DFT results

KBiHfTiO6 [F-43m]; HSE06 (remark: doubtful); hole conductivity effective mass (directional harmonic mean): 1.401 m₀
SrLiSeF [P4/nmm]; HSE06 (remark: doubtful); hole conductivity effective mass (directional harmonic mean): 0.758 m₀
Sc3GaAl3N7 [R3m], -1% uniaxial strain along [1-100]; PBEsol; hole conductivity effective mass (directional harmonic mean): 0.659 m₀; ΔE vs. the undeformed cell: 1.258 meV per atom; uniaxial stress σ (positive in tension): -4.028 GPa
YRhZn4 [F-43m]; LDA; hole conductivity effective mass (directional harmonic mean): 0.147 m₀
GeSSe [Ima2], in the SiSSe lattice; rVV10; hole conductivity effective mass (directional harmonic mean): 1.742 m₀
BeZn3TeS3 [Ima2]; r2SCAN; hole conductivity effective mass (directional harmonic mean): 0.347 m₀; median energy of optical transitions: 6.273 eV; relative energy E_rel (reference: R3m ordering): 8.536 meV per atom
ordered BaS0.25Se0.75 [Cmmm]; PBEsol; hole conductivity effective mass (directional harmonic mean): 0.476 m₀; Hill-averaged shear modulus G_H: 23.47 GPa; Hill Young's modulus E_H: 59.29 GPa; Poisson's ratio from the Hill-averaged bulk and shear moduli: 0.263; longitudinal acoustic velocity (polycrystalline average): 3.837 km s⁻¹
SnS2 [Fd-3m]; LDA; hole conductivity effective mass (directional harmonic mean): 0.877 m₀